Computed values

ScCuOTe (space group #25) by SevenNet-l3i5 (machine-learned potential) => incompressibility 50 GPa
TaIrAl2 (space group #119) by DFT (PBEsol) => total density of states (TDOS) at E_F 0.566 states/eV per atom, mean carrier speed at the Fermi energy 3.500 10⁵ m/s
Mn2BiI (space group P3m1) by PBE+U => net magnetization 0.00 μB per atom
MgZnO2 (space group #115), at 8 GPa by SevenNet-0+D3(BJ) (machine-learned potential) => mean atomic volume 11.4 Å³/atom
ZrSn3Te8 (space group #164) by rVV10 => density ρ 6.194 g/cm³, nearest-neighbor distance averaged over all atoms 3.038 Å, lattice parameter a 4.266 Å, lattice parameter c 24.97 Å, mean distance between the tellurium site and the 3 closest atoms 3.046 Å
In3GaTe4 (space group #97) by DFT (LDA) (remark: without LO-TO splitting) => highest optical phonon frequency at Γ 187 cm^-1
LiGd4CuO7 (space group C2/m) by PBE+U => mean atomic volume 13.9 Å³/atom
hexagonal close-packed rhodium metal, at 1.5 GPa by PET-OMat-S (machine-learned potential) (remark: without LO-TO splitting) => highest optical phonon frequency at Γ 242 cm^-1
WMoS2Se2 (space group #8), -0.8% uniaxial strain along [010] by PBE+D3(BJ) => static dielectric constant ε_0 13.3
CdZn2Te3 (space group #156) by GW (G0W0 from PBE) => calculated energy band gap 1.40 eV
Sn2PbSi (space group #160) by PET-OMat-S (machine-learned potential) => mean atomic volume 34.0 Å³/atom
PbSnO2, atomically thin sheet, +2% uniaxial strain in its plane, at right angles to a shortest lattice vector by optB88-vdW => IP 4.85 eV
MgZnPI (space group P3m1), at 2 GPa by DFT (PBE) => reciprocal of the direction-averaged inverse hole effective mass 0.536 m_e
In2GaAlS6 (space group R3) by MACE-MPA-0 (machine-learned potential) => stiffness matrix element C44 19.29 GPa, Hill-averaged Poisson ratio 0.353, longitudinal acoustic velocity (polycrystalline average) 5.214 km/s, aggregate shear-wave velocity V_S 2.483 km/s, elastic Debye temperature θ_D 304.4 K
PbSn4SeTe4 (space group I4/mmm), -1% biaxial strain in the (001) plane by MACE-MPA-0 (machine-learned potential) => mean atomic volume 31.6 Å³/atom
Ge3C (space group P-4m2) by PET-OMAD-S (machine-learned potential) => lowest zone-centre optic mode frequency (negative when imaginary) 117.0 cm^-1
cadmium sulphide (space group #156), -3% biaxial strain in the (0001) plane by DFT (r2SCAN) => ε_⊥ (normal to the (0001) plane) 2.797 %
Pb2BiTaO6 (space group #38), +3.38% shear strain between [001] and [100] by DFT (PBEsol) => calculated lowest direct band-gap energy E_dir 1.849 eV
CuAlSiSe4 (space group #82), -1.5% biaxial strain in the (001) plane by DFT (PBE) (remark: without LO-TO splitting) => highest optical phonon frequency at Γ 406 cm^-1
LaBi5Al2O12 (space group #8) by DFT (PBE) => reciprocal of the direction-averaged inverse hole effective mass 2.137 m_e
Pb4SSeTe2 (space group Pmm2), -0.8% biaxial strain in the (010) plane by PET-OMAD-S (machine-learned potential) => energy difference ΔE with respect to the unstrained lattice 1.670 meV/atom, mean in-plane normal stress in the tension-positive convention -1.128 GPa
half-Heusler MnPtSn (space group F-43m), at 12 GPa by DFT (PBEsol) => net magnetization 1.09 μB per atom [lab value: MnPtSn (C1b, F-43m) at ambient pressure: saturation moment per atom = 1.17 μB]
zinc-blende aluminum phosphide (space group #216), -1.5% uniaxial strain along [001] by DFT (PBEsol) => static dielectric constant ε_0 10.5 [lab value: unstrained AlP (F-43m): static permittivity = 9.8 (300 K)]
InGe (space group #119) by DFT (PBEsol) => mean atomic volume 22.1 Å³/atom